First-principles data

Task: estimate the r2SCAN meta-GGA result for orthorhombic La<sub>2</sub>Ga<sub>2</sub>Sn (space group No. 63).
Answer: Bader partial charge averaged over La sites 1.36 e, Bader partial charge averaged over Ga sites -0.73 e and Bader partial charge averaged over Sn sites -1.26 e

Task: estimate the r²SCAN+U result for rhombohedral CaNiO<sub>3</sub> (space group No. 167).
Answer: Bader partial charge averaged over Ca sites 1.61 e, Bader partial charge averaged over Ni sites 1.51 e and Bader partial charge averaged over O sites -1.04 e